First-principles data

## 4H-SiC (space group P63mc), Ir on Si's site, 4H polytype, charge 0, spin 1/2, on the hexagonal site of Si, about Cs symmetry, nucleus: Si with 4 C at 1.88 to 1.90 Å, 3.1 Å from the atom with the most spin, mean of 2 alike
HSE06 results
remark: the isotropic part lacks core polarization
²⁹Si HFC A<sub>xx</sub> (principal value of smallest magnitude): -11.1 MHz
intermediate-magnitude principal value of the ²⁹Si hyperfine tensor: -11.5 MHz
²⁹Si HF tensor principal value A<sub>ii</sub> (largest in magnitude): -13.7 MHz

## beta-trisilicon tetranitride, Rh<sub>i</sub> defect, charge +1, spin 1, about S6 symmetry, nucleus: Si with 4 N at 1.72 to 1.76 Å, 3.47 Å from the atom with the most spin, mean of 6 alike
HSE06 results
remark: the isotropic part lacks core polarization
²⁹Si HFC A<sub>xx</sub> (principal value of smallest magnitude): 1.00 MHz
intermediate-magnitude principal value of the ²⁹Si hyperfine tensor: 1.82 MHz
²⁹Si HF tensor principal value A<sub>ii</sub> (largest in magnitude): 2.05 MHz

## diamond cubic elemental silicon (space group Fd-3m, #227), Pt<sub>Si</sub>-Na<sub>i</sub> complex, charge 0, spin 1/2, about C1 symmetry, nucleus: Si with 3 Si at 2.28 to 2.50 Å, 1 Pt at 2.37 Å and 1 Na at 2.56 Å, 2.37 Å from the atom with the most spin
HSE06 results
remark: the ground state is unsure; the isotropic part lacks core polarization
²⁹Si HFC A<sub>xx</sub> (principal value of smallest magnitude): -20.7 MHz
intermediate-magnitude principal value of the ²⁹Si hyperfine tensor: -22.4 MHz
²⁹Si HF tensor principal value A<sub>ii</sub> (largest in magnitude): -36.0 MHz

## zinc-blende SiGe (space group F-43m), interstitial Mn, an ordered alloy, charge +2, spin 5/2, about Td symmetry, nucleus: Si with 4 Ge at 2.40 Å, 4.63 Å from the atom with the most spin, mean of 12 alike
HSE06 results
remark: the isotropic part lacks core polarization
²⁹Si HFC A<sub>xx</sub> (principal value of smallest magnitude): -0.86 MHz
intermediate-magnitude principal value of the ²⁹Si hyperfine tensor: -0.93 MHz
²⁹Si HF tensor principal value A<sub>ii</sub> (largest in magnitude): -1.62 MHz